Within LDA, a 2D sheet of BiIO (+3% uniaxial strain along a shortest lattice vector) is found to have a mean nearest-neighbour distance of 2.651 Å, a thickness between the outermost atoms of 5.982 Å, a shortest bond length from I to its first coordination sphere of 3.333 Å, a distance from I to its farthest first-shell neighbor of 4.199 Å and an in-plane lateral strain of -1.013 %. AgInO2 (silver indium oxide) (space group Pmc2_1) (on the lattice of AgBiO2) was studied in PBE, where its mean nearest-neighbour distance equals 2.275 Å and its mean distance between the indium site and the 4 closest atoms equals 2.284 Å. Within r2SCAN, GeN2OTi (space group Cc) (+1.5% shear strain between [001] and [100]) is found to have a mean nearest-neighbour distance of 1.801 Å, a shortest bond length from O to its first coordination sphere of 1.766 Å and a distance from O to its farthest first-shell neighbor of 1.808 Å. the Fe-Ni compound Fe3Ni2 (space group P4/mmm) (+2.4% biaxial strain in the (001) plane, other dimensions held) was studied in PBE, where its mean nearest-neighbour distance equals 2.549 Å, its shortest bond length from Ni to its first coordination sphere equals 2.543 Å and its distance from Ni to its farthest first-shell neighbor equals 2.556 Å.